First-principles data

PET-OMAD-S (machine-learned potential) predicts that SnSi5 in P2/m has a volume of 22.0 Å³/atom.
r²SCAN predicts that AuNiSn2 in P3m1 has a volume of 19.7 Å³/atom.
PBE+D3(BJ) gives K2Al2SSe3 in P3m1 a volume of 27.1 Å³/atom.
MACE-MPA-0 (machine-learned potential) predicts that Mg4TeSe3 in R3m has a volume of 28.8 Å³/atom.